Q: What does HISS give for a substitutional arsenic impurity at the selenium site in a sheet of vanadium diselenide (VSe2) (1 in 24)?
A: The calculated largest Eg near the Fermi energy is 0.593 eV, the calculated energy separation between the highest filled and lowest empty states is 0.581 eV, the total spin moment per cell is 13 Bohr magnetons and the highest spin moment of any atom is 1.730 Bohr magnetons.

Q: What does DFT-PBEsol give for the (101) Ruddlesden-Popper Sr3Fe2O6 surface (I4/mmm, #139) (3.7 Å film) (remark: not the ground state)?
A: The valence band maximum below the vacuum level is 3.94 eV.

Task: estimate the DFT (LDA) result for a neutral titanium-on-molybdenum antisite defect in WTiMo2S8 (Imm2, #44) (24-atom cell).
Answer: density of states within about 0.4 eV of the Fermi energy 0.539 states/eV per atom

Task: estimate the DFT (r2SCAN) result for HfZr2TiN4 (P4mm).
Answer: density of states within about 0.4 eV of the Fermi energy 0.367 states/eV per atom